Within GGA-PBEsol, the (101) surface of Zr2Ta2Rh (I4/mmm) (9.7 Å film) is found to have a density of states N(E) averaged over approximately EF ± 0.2 eV of 0.912 states/eV per atom.
The (10-10) face of Fe2PtNi (R-3m, no. 166) (4.5 Å film) was studied in r2SCAN meta-GGA, where its density of states N(E) averaged over approximately EF ± 0.2 eV equals 0.730 states/eV per atom, its DOS spin polarization near EF equals -58.41 % and its largest on-site spin moment equals 3.184 μB.
A (11-20) thin film of ruthenium monoboride (about 7 Å thick, with Co for the outermost Ru) was studied in GGA-PBEsol, where its density of states N(E) averaged over approximately EF ± 0.2 eV equals 0.477 states/eV per atom, its DOS spin polarization near EF equals -25.10 % and its largest on-site spin moment equals 0.515 μB.
An atomically thin sheet of TaPtSe3Te (Cm, no. 8) (2 layers) was studied in r2SCAN+D3(BJ), where its density of states N(E) averaged over approximately EF ± 0.2 eV equals 0.562 states/eV per atom.
The (001) face of NbW2Mo8 (C2/m, no. 12) (11.9 Å film) was studied in WC, where its density of states N(E) averaged over approximately EF ± 0.2 eV equals 0.680 states/eV per atom.
Within GGA-PBEsol, orthorhombic copper germanium selenide (Imm2, no. 44) is found to have a density of states N(E) averaged over approximately EF ± 0.2 eV of 0.156 states/eV per atom.
Within HSE06 hybrid DFT, a (100) film of SrMnRhGe2 (about 8 Å thick) is found to have a density of states N(E) averaged over approximately EF ± 0.2 eV of 0.362 states/eV per atom, a DOS spin polarization near EF of 13.66 % and a largest on-site spin moment of 3.983 μB.
Within r2SCAN meta-GGA, the (110) face of FeCo4Al3 (P4/mmm, no. 123) (8.0 Å film) is found to have a density of states N(E) averaged over approximately EF ± 0.2 eV of 0.406 states/eV per atom, a DOS spin polarization near EF of -10.50 % and a largest on-site spin moment of 3.105 μB.
Within MS-B86bl, a (100) film of NiHfAs2 (about 10 Å thick (on the ordered crystal's own axes)) is found to have a density of states N(E) averaged over approximately EF ± 0.2 eV of 0.670 states/eV per atom.
The (001) face of PtCuZn3 (C2/c, no. 15) (8.7 Å film) was studied in HISS (remark: doubtful), where its density of states N(E) averaged over approximately EF ± 0.2 eV equals 0.284 states/eV per atom.
Within r2SCAN meta-GGA, the (10-10) face of Mn2Ge (P63/mmc, no. 194) (7.1 Å film) is found to have a density of states N(E) averaged over approximately EF ± 0.2 eV of 0.658 states/eV per atom, a DOS spin polarization near EF of -30.13 % and a largest on-site spin moment of 3.924 μB.
Within TM, YRh2B2C (I4/mmm, no. 139) is found to have a density of states N(E) averaged over approximately EF ± 0.2 eV of 0.342 states/eV per atom.